| Compound | Symmetry | System | Method | Remark | Result |
|---|---|---|---|---|---|
| gas-phase oxygen transfer Ir(acac)(cod) + N2O → IrO(acac)(cod) + N2 | - | acac: acetylacetonate, cod: 1,5-cyclooctadiene | ωB97X-D3(BJ) | - | Ir-O distance (new bond in the first product) 1.75 Å; Ir-O Mayer bond order (new bond in the first product) 1.79; Hirshfeld charge on the Ir in the first product 0.31 e |
| F-terminated Si0.5Ge0.5(100)-(2×1) with one F per dimer atom | - | etch step F2(g) → F (on a further Ge and a further Si) + F (on the site's neighbour Si), with the surface's Ge-Si parted (the first reaction of F2 near the Ge-Si dimer bond of (*Ge)(*Si)(*SiF)GeF), at a site with one Ge that starts bonded to F at 1.75, Si at 2.40, Si at 2.47 and Ge at 2.44 Å, 1.22 nm² cell | r²SCAN+rVV10 | its k-points omit Γ, so the gap may be too wide; one random arrangement of the alloy | highest occupied level of the slab (before the step, relative to vacuum) -7.05 eV; lowest unoccupied level of the slab (before the step, relative to vacuum) -5.64 eV |
| corundum (Al2O3) | - | complex of Cu at an interstitial site and a substitutional Ga impurity at the Al site, charge +3, spin 1, about C1 symmetry, nucleus: Cu with 6 O at 1.90 to 1.92 Å and 1 Al at 2.28 Å, part of the defect and with the most spin | r²SCAN on HSE06 geometries | transition-metal guests' couplings missed their lab check; the orbital term is left out, and may be large | axial ⁶³Cu hyperfine coupling b (A∥ = a + 2b) -8.01 MHz |
| decomposition of surface-bound CH3CH(CH3)OH to surface-bound CH3CH(CH2)OH and H on Mo(110) with 1.7 coadsorbed C6H6 per nm² | - | 1.75 nm² cell | harmonic transition-state theory on rev-vdW-DF2 | this method missed its lab check on clean surfaces' barriers; may be too fast, as any rise to the separated fragments isn't counted | log10 of the forward rate constant in s⁻¹ (200 °C) 4.0; log10 of the forward rate constant in s⁻¹ (300 °C) 5.4; log10 of the forward rate constant in s⁻¹ (400 °C) 6.5 |
| clean wurtzite ZnO(10-10) | - | C atom (in C2H3O2; bonded to 3 H and C) of reacted acetic acid (split into C2H3O2 (on Zn) and H (on O)), coverage 0.75 per nm² | r²SCAN ΔSCF on r²SCAN+rVV10 geometries | other products may be lower | core-level C 1s binding energy (from the vacuum level of the adsorbate-free surface, calibrated to one measured line) 290.39 eV |
| Pca2₁ Hf0.5Zr0.5O2 with Y on 6.25% and P on 6.25% of the cation sites | - | stress-free, one quasi-random Hf14Zr14Y2P2O64 cell, uniform polarization reversal with oxygen crossing the cation planes, through Pbcm | r²SCAN+rVV10 | not checked against measurements | switching barrier 151.0 meV per formula unit; energy of the reversed state relative to the start, with the dopants left in place 8.5 meV per formula unit; spontaneous polarization (half the charge switched along c) 81.3 μC/cm² |
| m-ZrO2 | - | substitutional Au impurity at the Zr site, charge +2, spin 1/2, about C1 symmetry, nucleus: Zr with 7 O at 2.03 to 2.28 Å, 2.17 Å from the atom with the most spin | r²SCAN on HSE06 geometries | the isotropic part is numerically unsure by about 3 MHz; the isotropic part lacks core polarization; in a test radical the isotropic part was over 25% off the all-electron value | isotropic ⁹¹Zr hyperfine coupling a 10.7 MHz |
| Ni2Si | Pnma, No. 62 | Cr diffusion via vacancies, on Ni's site, paired with a vacancy of Ni, axes b < a < c, rich limits set by the pure elements or spontaneous vacancies, ignoring other compounds | RPBE on r²SCAN geometries | the same calculation in r2SCAN missed its lab check; diffusion in real samples may be far faster | activation energy of diffusion with equilibrium vacancies (Ni-rich) 2.40 eV; activation energy of diffusion with equilibrium vacancies (Si-rich) 1.63 eV |
| an extra W atom in hydrogenated amorphous silicon carbide (SiC:H) with 42% H | - | charge 0, mean over cells' lowest sites | DFT-r2SCAN | not checked against measurements; the glass is a bond-switching model | solution energy (against bulk W) 3.14 eV; solution energy (against a free W atom) -4.78 eV |
| gas-phase ligand-exchange reaction InF3 + GeH4 → InHF2 + GeH3F | - | - | PW6B95-D3(BJ)//ωB97X-D3(BJ) | not checked against measurements | reaction enthalpy at 298 K -40.3 kJ/mol |
| clean Ge(111) 2×2 surface with Ge adatoms | - | reaction SiF4(g) → SiF3* + F* (dissociative adsorption; SiF3 goes to the Ge rest atom and F to the Ge adatom) at an adatom and the nearest rest atom (bare Ge and bare Ge), 1.66 nm² cell | r²SCAN+rVV10 | not checked against measurements | adsorption energy before reaction (negative if bound) -0.25 eV; reaction energy (from the separated reactants to the product) -0.05 eV |
| low-density non-crystalline InGaZnO4 (mass density 5.24 g/cm³) | - | Ga atom (with a share of the trapped electrons; neighbours O at 1.87, 1.89 and 1.92 Å; nearest metal Zn at 2.35 Å; 3.46 Å from the defect) at interstitial H (charge -1; as a hydroxyl; nearest metals Zn at 2.6 Å, In at 2.7 Å, Ga at 3.4 Å, Ga at 3.5 Å and Zn at 3.6 Å) | DFT-r2SCAN | a learned potential made the glass; metals trap two of the electrons, and in HSE06 such forms are almost never as stable as charge +1; includes a lasting rearrangement of the glass | gain of s electrons in the atom's sphere (relative to the same atom without the defect) 0.10 |
| monoclinic HfO2 | P21/c | Sn on Hf's site next to W on Hf's site, in its lowest form at each charge | DD-r²SCAN | not checked against measurements | relaxation volume (charge +2, Fermi level at the valence band top) -4.8 Å³; relaxation volume (charge +2, Fermi level at the conduction band bottom) -2.3 Å³; slope of the formation energy with tensile biaxial strain in the (001) plane (charge +2, Fermi level at the valence band top) 214 meV/%; slope of the formation energy with tensile strain under uniaxial stress along [100] (charge +2, Fermi level at the valence band top) 115 meV/% |
| Al | Fm-3m, No. 225 | interstitial H-H pair, 108-site supercell, 3.61 Å apart, sharing 1 host neighbour, each H beside 4 Al | RPBE on rescaled r²SCAN geometries | not checked against measurements | binding energy (positive if they attract) -0.021 eV |
| diamond cubic Si | Fd-3m | interstitial Cu, charge 0, spin 1/2, about Td symmetry, nucleus: Si with 4 Si at 2.35 to 2.36 Å, 9.73 Å from the atom with the most spin, mean of 12 alike | DFT-HSE06 | probably depends on the cell's size | net spin on the atom (in its Voronoi cell) 0.005 electrons; net p spin on the atom (in its PAW sphere) 0.001 electrons |
| H3O⁺-assisted cleavage of the Ge–O bond by HF in water for the GeH(SiH3)2-OH cluster model of SiGe | - | 3 further explicit waters, etchant at 1 mol/L, its parts already together, associative path | PBE0-D3(BJ)/SMD//B3LYP-D4 | this method missed its lab check; a structure keeps a stray imaginary mode | Gibbs energy of the reactant complex relative to the separated reactants (25 °C) 12.2 kJ/mol |
| amorphous In-Ga-Zn oxide (In:Ga:Zn = 1:3:2) | - | Zn atom (with a share of the trapped electrons; neighbours O at 1.97, 2.04 and 2.13 Å; nearest metal In at 2.57 Å; 2.4 Å from the defect) at interstitial H (charge -1; as a hydroxyl; nearest metals Zn at 2.4 Å, Zn at 2.4 Å, Zn at 2.4 Å, Ga at 2.6 Å and In at 2.7 Å) | DFT-r2SCAN | a learned potential made the glass; metals trap two of the electrons, and in HSE06 such forms are almost never as stable as charge +1; includes a lasting rearrangement of the glass | gain of s electrons in the atom's sphere (relative to the same atom without the defect) 0.06 |
| shorted MIM capacitor with a wurtzite Al0.67Sc0.33N(0001) dielectric and Pt(111) electrodes | - | 8 cation planes thick, ordered alloy with zigzag chains of the rarer cation, fcc Pt strained to fit the film, single domain, with In in place of all the outermost cations at its top interface, polarized toward the top interface, at the interface that the polarization points toward | r²SCAN+rVV10 | not checked against measurements | distance from the film's outermost cations to the electrode's first plane 2.47 Å; buckling of the electrode's first plane 0.06 Å; Bader charge of the nearer half of the electrode -3.47 e/nm²; mean Bader charge of the film's outermost N -1.60 e; greatest height of the film's N beyond its outermost cations -0.86 Å |
| gas-phase ligand-exchange reaction MoO2F2 + SiH2I2 → MoO2FI + SiH2FI | - | - | ωB97X-D3(BJ) | - | Mo-I distance (new bond in the first product) 2.58 Å; Mo-I Mayer bond order (new bond in the first product) 1.11; Hirshfeld charge on the Mo in the first product 0.92 e; Si-F distance (new bond in the second product) 1.60 Å; Si-F Mayer bond order (new bond in the second product) 1.11; Hirshfeld charge on the Si in the second product 0.39 e |
| Zn_5/Gr | - | lowest form found, unreacted with the surface | DFT-PBEsol | the same calculation in r2SCAN+rVV10 missed its lab check; a larger cell may hold a lower, longer shape | binding energy per atom against isolated adatoms (positive if bound) 0.36 eV; energy to detach one atom as an isolated adatom 0.32 eV; energy per atom relative to the bulk metal 1.17 eV; binding energy per atom against free atoms (positive if bound) 0.41 eV; energy to split into adsorbed clusters of 3 and 2 atoms 1.10 eV |
| hydrolytic Si–N scission by the acid H3O⁺(aq) in a Si(OH)3-NHSi(NH2)3 cluster representing silicon nitride | - | 3 further explicit waters, etchant at 1 mol/L, associative path | LC-ωPBE-D3(BJ)/SMD//B3LYP-D4 | this method missed its lab check | Gibbs energy of the reactant complex relative to the separated reactants (25 °C) -21.9 kJ/mol; Gibbs energy of the first transition state relative to the separated reactants (Si-O forms, 25 °C) 32.0 kJ/mol; Gibbs energy of the first intermediate relative to the separated reactants (adduct, 25 °C) 12.4 kJ/mol; Gibbs energy of the second transition state relative to the separated reactants (H transfer, 25 °C) 20.8 kJ/mol; Gibbs energy of the second intermediate relative to the separated reactants (adduct, 25 °C) -8.3 kJ/mol; Gibbs energy of the third transition state relative to the separated reactants (Si-N breaks, 25 °C) 0.3 kJ/mol |
| GaAlSb2 | P-4m2, No. 115 | C at an interstitial site, an ordered alloy, in the growth that favours it most, with chemical potentials relative to the elements of 0 eV for C | r²SCAN+rVV10 with HSE06 band edges | a lower state may be missing; not checked against measurements | formation energy with Fermi level at valence band top (charge +1) 3.80 eV; formation energy with Fermi level at valence band top (charge 0) 3.99 eV; formation energy with Fermi level at valence band top (charge -1) 4.89 eV; formation energy with Fermi level at valence band top (charge -2) 5.86 eV; formation energy with Fermi level in mid gap 3.99 eV |
| gaseous BH(tBu)2 | - | name: bis(tert-butyl)borane | ωB97M-V without VV10//ωB97X-D3(BJ) | not checked against measurements | mean static electronic polarizability 17.1 Å³ |
| clean β-Ga2O3 (010) surface | - | ordered monolayer of the phosphonic acid C18H39O3P (R-PO(OH)2 → RPO3H* + H*, R = octadecyl, H* on a surface anion), 4.37 molecules per nm², 3 per cell | BEEF-vdW on rev-vdW-DF2 geometries | this kind of calculation missed its lab check; such changes were mostly too negative; protons moved, so the layer isn't quite the equation's product | change in work function on coating (the step in the vacuum level, with no band bending) -1.04 eV |
| fluorine incorporated in place of oxygen in an amorphous In-Zn-O network (In-to-Zn ratio of 1 to 2) | - | at an O site originally bonded to Zn at 1.96 Å, Zn at 2.03 Å, In at 2.06 Å, In at 2.46 Å | DFT-r2SCAN | a learned potential made the glass; not checked against measurements; one site in one model | Fermi level, counted upwards from the conduction band minimum, at which the ion takes two electrons and parts into a neutral O vacancy and a distant ion (charge +1) 0.80 eV |
| Pd/α-quartz SiO2(0001) (single adatom, bare siloxane-terminated surface) | - | - | HSE06+D3(BJ)//r²SCAN+rVV10 | the same calculation in r2SCAN+rVV10 missed its lab check on metal adatoms; D3's coefficients switch near this geometry | adsorption energy from the free atom (negative if bound) -0.405 eV |
| Cl diffusion along the coincidence-site-lattice interface between Cu(111) and Ru(0001) | - | matched at 13:12 surface cells, rotated by 16.1°, Ru strained by -2.7% and -2.7% | RPBE | the same calculation in r2SCAN missed its lab check; an idealized interface | activation energy including any defect formation (along [-101]) 1.35 eV; activation energy including any defect formation (along [1-21]) 1.35 eV; activation energy in the easiest direction minus the bulk's 0.10 eV; activation energy in the easiest direction minus the bulk's, plus the segregation energy -0.31 eV |
| CaF2 | Fm-3m | (100) surface, fluorite-type structure, 16.3 Å slab, relaxed in the 1×1 cell, a cut that shares one atomic plane's atoms between the two sides, with F outermost on both sides, for the F atom 2.25 Å below the outermost atom | DFT-r2SCAN | may depend on the slab's thickness | outward displacement from the bulk site 0.21 Å; lateral displacement from the bulk site 0.00 Å; Bader charge -0.84 e; shortest F-Ca distance 2.254 Å |
| tetragonal SrTiO3 | I4/mcm, No. 140 | complex of H at an interstitial site and a substitutional Al impurity at the Ti site, charge +1, spin 1/2, about C1 symmetry, nucleus: H with 1 O at 0.97 Å and 2 Sr at 2.44 to 2.46 Å, part of the defect, 2.55 Å from the atom with the most spin | PBEsol on HSE06 geometries | some of the distortion may be the host's own | isotropic ¹H hyperfine coupling a 0.14 MHz; axial ¹H hyperfine coupling b (A∥ = a + 2b) 3.70 MHz; net spin on the atom (in its Voronoi cell) -0.003 electrons |
| bare (101) surface of anatase TiO2 | - | ordered monolayer of the sulfonic acid C10H5F17O3S (R-SO3H → RSO3* + H*, R = 1H,1H,2H,2H-perfluorodecyl, H* on a surface anion), 2.58 molecules per nm², 1 per cell | rev-vdW-DF2 | this kind of calculation missed its lab check; such tilts were far too large | tilt of the tails from the surface normal 50 degrees |
| gaseous FeBr(CO) | - | name: bromo(carbonyl)iron | binary-encounter-Bethe (BEB) theory on G0W0 levels//ωB97X-D3(BJ) | not checked against measurements | total electron-impact ionization cross section at 10 eV 0.170 Å²; total electron-impact ionization cross section at 12 eV 0.897 Å²; total electron-impact ionization cross section at 15 eV 2.23 Å²; total electron-impact ionization cross section at 20 eV 4.27 Å²; total electron-impact ionization cross section at 30 eV 7.35 Å²; total electron-impact ionization cross section at 50 eV 10.0 Å² |
| zinc-blende GaAs | - | substitutional O impurity at the As site, neutral, 1 unpaired electron, O relaxed off the site | PBEsol (partly with r²SCAN force constants) + T-matrix | not checked against measurements; leaves out scattering by the defect's spin or reorientation; rough, as it relaxed to another structure than r2SCAN's; that move may be an artifact of one k-point | lowest resonant phonon-scattering frequency (sharp or broad, from the scattering phase shifts) 3.2 THz |